Simulation summary

With transition-state theory on HSE06-D3(BJ)//r²SCAN+rVV10, we obtain for the reaction SiH3Cl(g) → SiH2Cl* + H* (dissociative adsorption) at the two atoms of the upper terrace's last dimer (bare Si and bare Si) on rebonded SB steps on clean Si(001)-(2×1) (surface cell area 4.73 nm²) (remark: r2SCAN+rVV10 missed its lab check on barriers; the steps were kept buckled, though a level form with spins is lower in some methods) a log rate (base 10, s⁻¹ per free site) with the gas at 1 Torr as the initial state, at 400 °C of 4.3, a log rate (base 10, s⁻¹ per free site) with the gas at 1 Torr as the initial state, at 600 °C of 3.7, a log rate (base 10, s⁻¹ per free site) with the gas at 1 Torr as the initial state, at 800 °C of 3.4, a log rate (base 10, s⁻¹ per free site) with the gas at 1 Torr as the initial state, at 1000 °C of 3.2, a common logarithm of the rate constant in s⁻¹ for the adsorbed reactant to cross the barrier at 400 °C of 10.6 and a common logarithm of the rate constant in s⁻¹ for the adsorbed reactant to cross the barrier at 600 °C of 10.7.

Calculations on the reaction O-Si(nPr)Cl2* + H2O → O-SiCl2(OH)* + C3H8 (co-reactant's ligand exchange; following O-H* + Si(nPr)Cl3 → O-Si(nPr)Cl2* + HCl; the grafted Si is bonded to one O of the surface) on α-cristobalite SiO2(101) with 4.9 single silanols per nm² (1.63 nm² cell) with transition-state theory on r²SCAN+rVV10 (remark: this method missed its lab check on barriers; a higher saddle may lie on the way) yield a log rate (base 10, s⁻¹ per free site) with the gas at 1 Torr as the initial state, at 100 °C of -18.0, a log rate (base 10, s⁻¹ per free site) with the gas at 1 Torr as the initial state, at 200 °C of -13.9, a log rate (base 10, s⁻¹ per free site) with the gas at 1 Torr as the initial state, at 300 °C of -11.3, a log rate (base 10, s⁻¹ per free site) with the gas at 1 Torr as the initial state, at 400 °C of -9.4, a common logarithm of the rate constant in s⁻¹ for the adsorbed reactant to cross the barrier at 100 °C of -16.6 and a common logarithm of the rate constant in s⁻¹ for the adsorbed reactant to cross the barrier at 200 °C of -10.7.